DFT results

| Crystal | Space group | Theory | Remark | Result |
|---|---|---|---|---|
| CsF(100) [Fm-3m]/SiO₂(100) [P4₁2₁2] interface | - | r2SCAN+rVV10 with HSE06 band edges | - | VBM of CsF relative to SiO₂ 0.387 eV; CBM of CsF relative to SiO₂ 0.177 eV |
| vertical CH/PbFI heterostructure of monolayers | - | r2SCAN+rVV10 with HSE06 band edges | this method failed a lab check: barrier for holes | VBM of PbFI relative to CH -1.62 eV |
| TiP₂S₆(100) [Fdd2] with a CuMnAs(001) [P4/nmm] overlayer | - | r2SCAN+rVV10 | this method failed a lab check: work of separation | work of separation 1.61 J/m^2 |
| Al₀.₉₃₇₅In₀.₀₆₂₅N–In₀.₀₆₂₅Al₀.₂₅Ga₀.₆₈₇₅N heterointerface on a (0001) GaN substrate | - | HSE06 + spin-orbit coupling | - | CBM of In0.0625Al0.25Ga0.6875N relative to Al0.9375In0.0625N -0.875 eV; computed band gap of Al0.9375In0.0625N 4.72 eV; computed band gap of In₀.₀₆₂₅Al₀.₂₅Ga₀.₆₈₇₅N 3.47 eV |
| GaP(110) [F-43m] with a TiNb₃O₆(10-11) [R-3] overlayer | - | r2SCAN+rVV10 | - | work of separation 0.917 J/m^2; minimum distance across the interface d_min 1.97 Å; dipole potential step across the interface -0.977 eV |
| Ta(110) [Im-3m]/AgScO₂(11-20) [R-3m] Schottky contact, coincidence cell 4 | - | r2SCAN+rVV10 with HSE06 band edges | this method failed a lab check: a barrier's change between two metals on one substrate | electron injection barrier 0.960 eV; hole injection barrier 2.56 eV |
| SiO₂ covered by VW | - | r2SCAN | a learned potential made the glass | Φm,eff 4.06 eV; electrode work function (WF) after interface cleavage 4.01 eV; unrelaxed W_sep 2.10 J/m^2 |
| ordered Cd₀.₂₅Zn₀.₇₅Se | P-43m | r2SCAN | - | K0 61 GPa |
| Cu₂CdGeS₄(010) [Pmn2₁] with a MgGeO₃(11-1) [C2/c] overlayer | - | r2SCAN+rVV10 | - | work of separation 0.646 J/m^2; minimum distance across the interface d_min 1.96 Å; dipole potential step across the interface 1.43 eV |
| I41/a CaWO4(112) on Fm-3m CaF2(111) | - | r2SCAN+rVV10 | - | work of separation 0.927 J/m^2; minimum distance across the interface d_min 2.17 Å; dipole potential step across the interface -0.310 eV |
| BaCu₂O₂(001) [I4₁/amd]/InGaAs₂(100) [P-4m2] [zincblende (110)] interface, coincidence cell 2 | - | r2SCAN+rVV10 with HSE06 band edges | - | VBM of BaCu₂O₂ relative to InGaAs₂ -0.990 eV; CBM of BaCu₂O₂ relative to InGaAs₂ 1.04 eV |
| I4/mcm KN3(112) on Cmc21 Bi2GeO5(110) | - | r2SCAN+rVV10 | - | work of separation 0.647 J/m^2; minimum distance across the interface d_min 2.45 Å; dipole potential step across the interface -0.0238 eV |
| RuAl(110) [Pm-3m]/Y₂O₃(110) [Ia-3] Schottky contact | - | r2SCAN+rVV10 with HSE06 band edges | this method failed a lab check: a barrier's change between two metals on one substrate | electron injection barrier 2.16 eV; hole injection barrier 3.52 eV |
| Cmcm Y3Ge4(001) on I4/mcm TlInSe2(100) | - | r2SCAN+rVV10 | this method failed a lab check: work of separation | work of separation 0.926 J/m^2 |
| NbZr on amorphous ZrO2 | - | r2SCAN | a learned potential made the glass | electrode work function (WF) after interface cleavage 3.51 eV; unrelaxed W_sep 4.07 J/m^2 |
| FeGa₄ | Im-3m | r2SCAN | - | formation energy -0.08 eV atom⁻¹ |
| ZnO(11-20) [P6₃mc] with an InF₃(01-12) [R-3c] overlayer | - | r2SCAN+rVV10 | - | work of separation 1.74 J/m^2; minimum distance across the interface d_min 2.04 Å; dipole potential step across the interface 1.21 eV |
| GeO₂(01-11) [P3₁21] with a MoSi₂(001) [I4/mmm] overlayer, coincidence cell 2 | - | r2SCAN+rVV10 | - | minimum distance across the interface d_min 1.63 Å |
| Cu with Tl in solid solution (650 K) | - | r2SCAN | - | grain boundary segregation free energy -0.710 eV; E_seg at the most stable site -1.13 eV; volume increase per atom of solute in solid solution 12.2 Å^3 |
| CaZn₂P₂(10-11) [P-3m1]/BaTiO₃(100) [P4mm] interface | - | r2SCAN+rVV10 with HSE06 band edges | - | VBM of CaZn₂P₂ relative to BaTiO₃ 3.22 eV; CBM of CaZn₂P₂ relative to BaTiO₃ 1.43 eV |
| In₀.₃₇₅Al₀.₄₃₇₅Ga₀.₁₈₇₅As–In₀.₅₆₂₅Al₀.₄₃₇₅As₀.₀₆₂₅P₀.₉₃₇₅ heterointerface on a (001) InP substrate | - | HSE06 + spin-orbit coupling | - | CBM of In₀.₅₆₂₅Al₀.₄₃₇₅As₀.₀₆₂₅P₀.₉₃₇₅ relative to In₀.₃₇₅Al₀.₄₃₇₅Ga₀.₁₈₇₅As 0.239 eV; VBM of In₀.₃₇₅Al₀.₄₃₇₅Ga₀.₁₈₇₅As relative to In₀.₅₆₂₅Al₀.₄₃₇₅As₀.₀₆₂₅P₀.₉₃₇₅ 0.330 eV; computed band gap of In₀.₃₇₅Al₀.₄₃₇₅Ga₀.₁₈₇₅As 1.28 eV; computed band gap of In₀.₅₆₂₅Al₀.₄₃₇₅As₀.₀₆₂₅P₀.₉₃₇₅ 1.84 eV |
| Cu₂ZnSiS₄(010) [Pmn2₁] with a CuSbS₂(001) [Pnma] overlayer | - | r2SCAN+rVV10 | - | work of separation 0.870 J/m^2; minimum distance across the interface d_min 2.26 Å; dipole potential step across the interface 0.438 eV |
| Lu₃Si₅ in contact with InAs(100) | - | r2SCAN | - | interfacial energy 0.262 J/m^2 |
| SnO₂(110) [P4₂/mnm]/Na₃OCl(110) [Pm-3m] interface, coincidence cell 2 | - | r2SCAN+rVV10 with HSE06 band edges | - | VBM of SnO₂ relative to Na₃OCl -2.90 eV; CBM of SnO₂ relative to Na₃OCl -3.70 eV |